| Crystal | Space group | System | Theory | Remark | Result | experiment |
|---|---|---|---|---|---|---|
| W2ZrN4 | Pbcn, #60 | - | HSE06 | - | theoretical smallest direct gap 1.57 eV | - |
| Rh3GaO6 | Pc, #7 | - | HSE06 | - | theoretical smallest direct gap 2.78 eV | - |
| rock salt ScS | Fm-3m, #225 | spin-orbit: if heavy | r2SCAN | - | r2SCAN logarithmically averaged phonon energy ħω_log, with the spin-orbit coupling correction if any 16.0 meV; clean-limit λL (r2SCAN, SOC-corrected where applicable) 40 nm; coherence length ξ of the defect-free superconductor from r2SCAN, with any correction for spin-orbit interaction 62 nm; r2SCAN pairing gap variation over the Fermi surface, with spin-orbit correction if any 54 %; λ⟨ω²⟩ (r2SCAN, with any SOC correction) 327 meV² | - |
| LiBeSb | F-43m | - | HSE06 | - | theoretical VBM–CBM gap 1.5 eV | - |
| Al4Hf2C5 | R-3m, #166 | gap: HSE06, wavelength: 248, period: 100, width: 30, height: 150 | an index that was given by hand | with an index that was given by hand | TM transmittance of the wire-grid polarizer at 248 nm 41 %; optical constant n of the film at a wavelength of 248 nm 2.79; k_film(248 nm) 1.60 | - |
| ZrSi2 | Cmcm | - | r2SCAN | - | shear modulus 101 GPa; tensile modulus 241 GPa | Young's modulus 234.8 GPa (ceramic, 293 K, hot pressed, grain size 20-30 um) |
| CaSO4 | I41/amd | temperature: 300 | Boltzmann equation in r2SCAN | - | orientation-averaged phonon thermal conductivity at 300 K from r²SCAN Boltzmann transport calculations 7.10 W m-1 K-1; lattice thermal conductivity along the least conductive direction at 300 K (r2SCAN) 5.70 W m-1 K-1; lattice thermal conductivity anisotropy ratio κ_max/κ_min at 300 K (BTE, r2SCAN) 1.76; mean relative phonon linewidth at 300 K (BTE, r2SCAN) 1.87 %; fraction of the phonon thermal conductivity carried by interband tunneling at 300 K (r2SCAN BTE) 4.96 % | CaSO4 (anhydrite, Cmcm): thermal conductivity 4.8 W/(m K) (approximate value for rock-forming mineral) |
| CuNb2C | P6_3/mmc, #194 | - | PBEsol | - | cell volume per atom 14 Å^3/atom | - |